First-principles data

SnPbSe2 in R-3m
functional: LDA (VWN)
theoretical bandgap energy: 0.00 eV

Hf3SnO8 in C2/m
functional: HSE06@PBE
theoretical bandgap energy: 4.36 eV